First-principles data

InGaZnO$_4$ (space group R3m) with 6.25% Ge substitution on the Zn sublattice (7.7×10²⁰ cm⁻³), ordered uncharged dopants in a crystal with separate gallium and zinc layers, r2SCAN-optimized lattice of the undoped material, spin-orbit effects ignored by LAK on r2SCAN geometries (remark: the same calculation in HSE06 missed its lab check) => Fermi energy E$_F$ above the valence-band maximum (VBM) 3.344 eV, blue shift of the absorption edge 1.388 eV, optical effective mass of the conduction electrons 0.495 m0, unscreened free-carrier plasma energy 2.07 eV
ZnO (P63mc) with Ga on 2.08% of the Zn sites (8.8×10²⁰ cm⁻³), periodic array of neutral dopants, at the undoped r2SCAN lattice, no spin-orbit coupling by LAK on r2SCAN geometries (remark: the same calculation in HSE06 missed its lab check) => Fermi energy E$_F$ above the valence-band maximum (VBM) 2.449 eV, blue shift of the absorption edge 1.103 eV, optical effective mass of the conduction electrons 0.438 m0, unscreened free-carrier plasma energy 1.67 eV
antimony-doped Si$_3$Ge (P-4m2) containing 2.5×10²⁰ cm⁻³ of substitutional Sb_Si (0.694% of that sublattice), ordered alloy, periodic array of neutral dopants, site beside 2 Si and 2 Ge, at the undoped r2SCAN lattice, site symmetry mm2, no spin-orbit coupling by TASK on r2SCAN geometries (remark: the same calculation in HSE06 missed its lab check; another form is close in energy, and other methods may prefer it; the sampled k-points may miss some valleys) => Fermi energy E$_F$ above the valence-band maximum (VBM) 1.033 eV, optical effective mass of the conduction electrons 0.443 m0, unscreened free-carrier plasma energy 0.884 eV
SiGe (F-43m) with Sb replacing 0.926% of the Ge atoms (2.2×10²⁰ cm⁻³), ordered alloy, periodic dopants in charge state q = 0, undoped lattice parameters from r2SCAN, w/o SOC by r2SCAN (remark: the same calculation in HSE06 missed its lab check) => Fermi energy E$_F$ above the valence-band maximum (VBM) 0.870 eV, optical effective mass of the conduction electrons 0.325 m0, unscreened free-carrier plasma energy 0.960 eV
3C-SiC (space group F-43m) doped with 1.8×10²¹ cm⁻³ Sb occupying 3.7% of the Si sites, periodic neutral impurities, r2SCAN lattice of the undoped host, spin-orbit coupling neglected by TASK on r2SCAN geometries (remark: the same calculation in HSE06 missed its lab check) => Fermi energy E$_F$ above the valence-band maximum (VBM) 2.681 eV, optical effective mass of the conduction electrons 0.357 m0, unscreened free-carrier plasma energy 2.63 eV
3C-SiC:P (F-43m, 1.56% of C sites, [P] = 7.6×10²⁰ cm⁻³), periodic neutral impurities, r2SCAN lattice of the undoped host, spin-orbit coupling neglected by r2SCAN (remark: the same calculation in HSE06 missed its lab check) => Fermi energy E$_F$ above the valence-band maximum (VBM) 2.071 eV, optical effective mass of the conduction electrons 0.343 m0, unscreened free-carrier plasma energy 1.74 eV
SiC (polytype 4H, P63mc) with 7.6×10²⁰ cm⁻³ of Sb impurities at 1.56% occupancy of the Si sublattice, ordered array of neutral impurities on hexagonal (h) sites, 4 nearest-neighbor C, pure host's r2SCAN lattice, local symmetry 3m, spin-orbit coupling neglected by TASK on r2SCAN geometries (remark: the same calculation in HSE06 missed its lab check; another form is close in energy, and other methods may prefer it) => Fermi energy E$_F$ above the valence-band maximum (VBM) 3.241 eV, optical effective mass of the conduction electrons 0.414 m0, unscreened free-carrier plasma energy 1.59 eV
monoclinic β-Ga$_2$O$_3$ (C2/m) with 1.67% of the O atoms replaced by Cl (9.5×10²⁰ cm⁻³), periodic array of neutral dopants, site beside 3 Ga (1 of them tetrahedral), at the undoped r2SCAN lattice, no spin-orbit coupling by LAK on r2SCAN geometries (remark: the same calculation in HSE06 missed its lab check) => Fermi energy E$_F$ above the valence-band maximum (VBM) 4.272 eV, blue shift of the absorption edge 1.030 eV, optical effective mass of the conduction electrons 0.431 m0, unscreened free-carrier plasma energy 1.74 eV
Si$_3$Ge in the P-4m2 structure with 4.17% Bi occupancy of the Si sublattice (1.5×10²¹ cm⁻³), ordered alloy, periodic array of neutral dopants, site beside 2 Si and 2 Ge, at the undoped r2SCAN lattice, site symmetry mm2, no spin-orbit coupling by r2SCAN (remark: the same calculation in HSE06 missed its lab check; another form is close in energy, and other methods may prefer it; the sampled k-points may miss some valleys) => Fermi energy E$_F$ above the valence-band maximum (VBM) 0.996 eV, optical effective mass of the conduction electrons 0.473 m0, unscreened free-carrier plasma energy 2.10 eV
Cl-substituted β-Ga$_2$O$_3$ (C2/m, Cl on O sites, Cl/(Cl+O) = 2.78 at.%, 1.6×10²¹ cm⁻³), charge-neutral periodic doping, site bonded to 3 gallium atoms (1 tetrahedral), cell fixed to the undoped r2SCAN lattice, dopant site symmetry m, no spin-orbit interaction by TASK on r2SCAN geometries (remark: the same calculation in HSE06 missed its lab check) => Fermi energy E$_F$ above the valence-band maximum (VBM) 5.282 eV, blue shift of the absorption edge 1.239 eV, optical effective mass of the conduction electrons 0.497 m0, unscreened free-carrier plasma energy 2.10 eV
GaAs (F-43m) with Se replacing 3.7% of the As atoms (8.1×10²⁰ cm⁻³), periodic neutral impurities, r2SCAN lattice of the undoped host, spin-orbit coupling neglected by TASK on r2SCAN geometries (remark: the same calculation in HSE06 missed its lab check; the Fermi level is uncertain; the sampled k-points may miss some valleys) => Fermi energy E$_F$ above the valence-band maximum (VBM) 2.230 eV, blue shift of the absorption edge 0.758 eV
R3m InGaZnO$_4$ with 11.1% of the In atoms replaced by Ti (1.4×10²¹ cm⁻³), ordered uncharged dopants in a crystal with separate gallium and zinc layers, r2SCAN-optimized lattice of the undoped material, spin-orbit effects ignored by TASK on r2SCAN geometries (remark: the same calculation in HSE06 missed its lab check; dopant states pin the Fermi level, so the carrier count is an estimate) => Fermi energy E$_F$ above the valence-band maximum (VBM) 3.302 eV, blue shift of the absorption edge 0.638 eV
Nb-substituted SnO$_2$ (P42/mnm, 2.08% of the Sn sublattice, dopant concentration 5.7×10²⁰ cm⁻³), periodic neutral impurities, r2SCAN lattice of the undoped host, spin-orbit coupling neglected by LAK on r2SCAN geometries (remark: the same calculation in HSE06 missed its lab check; dopant states pin the Fermi level, so the carrier count is an estimate) => Fermi energy E$_F$ above the valence-band maximum (VBM) 2.957 eV, blue shift of the absorption edge 0.878 eV, optical effective mass of the conduction electrons 0.337 m0, unscreened free-carrier plasma energy 1.32 eV
monoclinic β-Ga$_2$O$_3$ (C2/m) with 1.11% of the O atoms replaced by F (6.3×10²⁰ cm⁻³), charge-neutral periodic doping, site bonded to 3 gallium atoms (1 tetrahedral), cell fixed to the undoped r2SCAN lattice, dopant site symmetry m, no spin-orbit interaction by LAK on r2SCAN geometries (remark: the same calculation in HSE06 missed its lab check; another form is close in energy, and other methods may prefer it) => Fermi energy E$_F$ above the valence-band maximum (VBM) 4.019 eV, blue shift of the absorption edge 0.783 eV, optical effective mass of the conduction electrons 0.393 m0, unscreened free-carrier plasma energy 1.49 eV
ZnO (P63mc) with I on 6.25% of the O sites (2.6×10²¹ cm⁻³), periodic array of neutral dopants, at the undoped r2SCAN lattice, no spin-orbit coupling by r2SCAN (remark: the same calculation in HSE06 missed its lab check; the Fermi level is uncertain) => Fermi energy E$_F$ above the valence-band maximum (VBM) 2.727 eV, blue shift of the absorption edge 1.724 eV
GaAs (F-43m) with Ge on 1.56% of the Ga sites (3.4×10²⁰ cm⁻³), periodic array of neutral dopants, at the undoped r2SCAN lattice, no spin-orbit coupling by r2SCAN (remark: the same calculation in HSE06 missed its lab check; the Fermi level is uncertain; the sampled k-points may miss some valleys) => Fermi energy E$_F$ above the valence-band maximum (VBM) 1.521 eV, blue shift of the absorption edge 0.638 eV
ZnO (P63mc) with In on 1.39% of the Zn sites (5.9×10²⁰ cm⁻³), periodic array of neutral dopants, at the undoped r2SCAN lattice, no spin-orbit coupling by TASK on r2SCAN geometries (remark: the same calculation in HSE06 missed its lab check) => Fermi energy E$_F$ above the valence-band maximum (VBM) 2.732 eV, blue shift of the absorption edge 0.759 eV, optical effective mass of the conduction electrons 0.403 m0, unscreened free-carrier plasma energy 1.42 eV
SnO2 (P42/mnm) with Nb on 6.25% of the Sn sites (1.7×10²¹ cm⁻³), periodic array of neutral dopants, at the undoped r2SCAN lattice, no spin-orbit coupling by LAK on r2SCAN geometries (remark: the same calculation in HSE06 missed its lab check; dopant states pin the Fermi level, so the carrier count is an estimate) => Fermi energy E$_F$ above the valence-band maximum (VBM) 2.730 eV, blue shift of the absorption edge 0.586 eV
Br-substituted β-Ga$_2$O$_3$ (C2/m, Br on O sites, Br/(Br+O) = 2.78 at.%, 1.6×10²¹ cm⁻³), periodic array of neutral dopants, site beside 3 Ga (1 of them tetrahedral), at the undoped r2SCAN lattice, no spin-orbit coupling by TASK on r2SCAN geometries (remark: the same calculation in HSE06 missed its lab check; forms that distort the whole host were lower) => Fermi energy E$_F$ above the valence-band maximum (VBM) 5.194 eV, blue shift of the absorption edge 1.151 eV, optical effective mass of the conduction electrons 0.497 m0, unscreened free-carrier plasma energy 2.10 eV
arsenic-doped Si$_3$Ge (P-4m2) containing 2.5×10²⁰ cm⁻³ of substitutional As_Si (0.694% of that sublattice), ordered alloy, periodic array of neutral dopants, site beside 2 Si and 2 Ge, at the undoped r2SCAN lattice, site symmetry mm2, no spin-orbit coupling by TASK on r2SCAN geometries (remark: the same calculation in HSE06 missed its lab check; another form is close in energy, and other methods may prefer it; the sampled k-points may miss some valleys) => Fermi energy E$_F$ above the valence-band maximum (VBM) 1.038 eV, optical effective mass of the conduction electrons 0.448 m0, unscreened free-carrier plasma energy 0.879 eV
InGaZnO4 (R3m) with Sb on 11.1% of the Zn sites (1.4×10²¹ cm⁻³), crystal with Ga and Zn in separate layers, periodic array of neutral dopants, at the undoped r2SCAN lattice, no spin-orbit coupling by HSE06 on r2SCAN geometries (remark: this method missed its lab check) => Fermi energy E$_F$ above the valence-band maximum (VBM) 4.443 eV, blue shift of the absorption edge 1.460 eV, optical effective mass of the conduction electrons 0.488 m0, unscreened free-carrier plasma energy 1.96 eV
SiGe (F-43m) with 6.25% of the Si atoms replaced by Bi (1.5×10²¹ cm⁻³), ordered alloy, periodic dopants in charge state q = 0, undoped lattice parameters from r2SCAN, w/o SOC by r2SCAN (remark: the same calculation in HSE06 missed its lab check; the sampled k-points may miss some valleys) => Fermi energy E$_F$ above the valence-band maximum (VBM) 1.024 eV, optical effective mass of the conduction electrons 0.400 m0, unscreened free-carrier plasma energy 2.25 eV
SnO$_2$:Sb (P42/mnm, 4.17% of the Sn sublattice, [Sb] = 1.1×10²¹ cm⁻³), periodic neutral impurities, r2SCAN lattice of the undoped host, spin-orbit coupling neglected by HSE06 on r2SCAN geometries (remark: this method missed its lab check; the Fermi level is uncertain) => Fermi energy E$_F$ above the valence-band maximum (VBM) 3.939 eV, blue shift of the absorption edge 1.303 eV
Si-substituted β-Ga$_2$O$_3$ (C2/m, Si on Ga sites, Si/(Si+Ga) = 8.33 at.%, 3.2×10²¹ cm⁻³), ordered array of neutral impurities, 4 nearest-neighbor O, pure host's r2SCAN lattice, spin-orbit coupling neglected by HSE06 on r2SCAN geometries (remark: this method missed its lab check) => Fermi energy E$_F$ above the valence-band maximum (VBM) 5.847 eV, blue shift of the absorption edge 1.722 eV, optical effective mass of the conduction electrons 0.550 m0, unscreened free-carrier plasma energy 2.82 eV
4H polytype of SiC (P6₃mc) with phosphorus substituted for 6.25% of its silicon atoms (3.0×10²¹ dopants per cm³), charge-neutral periodic doping, quasicubic site bonded to 4 carbon atoms, cell fixed to the undoped r2SCAN lattice, dopant site symmetry 3m, no spin-orbit interaction by HSE06 on r2SCAN geometries (remark: this method missed its lab check; another form is close in energy, and other methods may prefer it; the Fermi level is uncertain) => Fermi energy E$_F$ above the valence-band maximum (VBM) 3.456 eV
SnO$_2$:As (P42/mnm, 4.17% of the Sn sublattice, [As] = 1.1×10²¹ cm⁻³), periodic neutral impurities, r2SCAN lattice of the undoped host, spin-orbit coupling neglected by LAK on r2SCAN geometries (remark: the same calculation in HSE06 missed its lab check; the Fermi level is uncertain) => Fermi energy E$_F$ above the valence-band maximum (VBM) 2.978 eV, blue shift of the absorption edge 0.976 eV
hafnium-doped In$_2$O$_3$ (Ia-3) with [Hf_In] = 1.9×10²¹ cm⁻³ (6.25% of that sublattice), ordered array of neutral impurities, 6 nearest-neighbor O, pure host's r2SCAN lattice, local symmetry 2, spin-orbit coupling neglected by TASK on r2SCAN geometries (remark: the same calculation in HSE06 missed its lab check; another form is close in energy, and other methods may prefer it) => Fermi energy E$_F$ above the valence-band maximum (VBM) 4.297 eV, blue shift of the absorption edge 1.662 eV, optical effective mass of the conduction electrons 0.479 m0, unscreened free-carrier plasma energy 2.34 eV
As-doped Si (Fd-3m, 9.2×10²⁰ cm⁻³, 1.85 at.% substitutional As), periodic neutral impurities, r2SCAN lattice of the undoped host, spin-orbit coupling neglected by TASK on r2SCAN geometries (remark: the same calculation in HSE06 missed its lab check; the Fermi level is uncertain) => Fermi energy E$_F$ above the valence-band maximum (VBM) 1.275 eV
InGaZnO4 (R3m) with Ta on 11.1% of the Ga sites (1.4×10²¹ cm⁻³), crystal with Ga and Zn in separate layers, periodic array of neutral dopants, at the undoped r2SCAN lattice, no spin-orbit coupling by HSE06 on r2SCAN geometries (remark: this method missed its lab check) => Fermi energy E$_F$ above the valence-band maximum (VBM) 4.772 eV, blue shift of the absorption edge 1.784 eV, optical effective mass of the conduction electrons 0.608 m0, unscreened free-carrier plasma energy 2.49 eV
GaAs (F-43m) with 6.25% of the Ga atoms replaced by Si (1.4×10²¹ cm⁻³), periodic neutral impurities, r2SCAN lattice of the undoped host, spin-orbit coupling neglected by TASK on r2SCAN geometries (remark: the same calculation in HSE06 missed its lab check; the sampled k-points may miss some valleys) => Fermi energy E$_F$ above the valence-band maximum (VBM) 2.259 eV, blue shift of the absorption edge 0.815 eV, optical effective mass of the conduction electrons 0.239 m0, unscreened free-carrier plasma energy 2.81 eV
InP (F-43m) with Se replacing 3.12% of the P atoms (6.1×10²⁰ cm⁻³), periodic doping, neutral charge state, lattice vectors held at pristine r2SCAN+rVV10 values, SOC off by HSE06 on r2SCAN geometries (remark: this method missed its lab check; the sampled k-points may miss some valleys) => Fermi energy E$_F$ above the valence-band maximum (VBM) 2.358 eV, blue shift of the absorption edge 1.070 eV, optical effective mass of the conduction electrons 0.270 m0, unscreened free-carrier plasma energy 1.77 eV
ZnO (hexagonal, P63mc) with 6.25% Sc occupancy on the Zn site (2.6×10²¹ cm⁻³), periodic neutral impurities, r2SCAN lattice of the undoped host, spin-orbit coupling neglected by LAK on r2SCAN geometries (remark: the same calculation in HSE06 missed its lab check) => Fermi energy E$_F$ above the valence-band maximum (VBM) 3.190 eV, blue shift of the absorption edge 1.954 eV, optical effective mass of the conduction electrons 0.586 m0, unscreened free-carrier plasma energy 2.49 eV